Computed values

Formula & System & Functional & Remark & C_Q (e²qQ/h) of ¹⁷O [MHz] \\
\hline
amorphous InGaZnO4 & O atom (bonded to 2 Ga and 1 Zn; 1.69 Å from the defect) at interstitial H (charge -1; as a hydroxyl; nearest metals Zn at 2.4 Å, Zn at 2.4 Å, Zn at 2.5 Å, In at 2.7 Å and Ga at 2.8 Å) & HSE06 on r2SCAN geometries & such values missed their lab check; a learned potential made the glass; metals trap two of the electrons, and in HSE06 such forms are almost never as stable as charge +1; includes a lasting rearrangement of the glass; the sign means little, as η is near 1 & -3.81 \\